{"compound": "Rh3CoRu3Ti", "space_group": "Pmm2", "method": "MS0", "remark": "doubtful: it includes the strain energy of another functional's geometry", "energy of mixing from Rh3Co4Ti and Rh3Ru4Ti in the Pmm2 structure [meV/atom]": 39.77}